Computed values

Crystal  Symmetry  Functional  Diffusion Monte Carlo cohesive energy [eV/atom]  experiment
alpha-PbO2-type calcium dichloride  -  diffusion Monte Carlo on cohesion (with LDA's fixed nodes)  4.25  CaCl2 (Pnnm): cohesive energy 296.2 kcal/mol (298 K)
arsenic  I213  diffusion Monte Carlo on cohesion (with LDA's fixed nodes)  2.81  As (R-3m): cohesive energy 285.3 kJ/mol (0 K)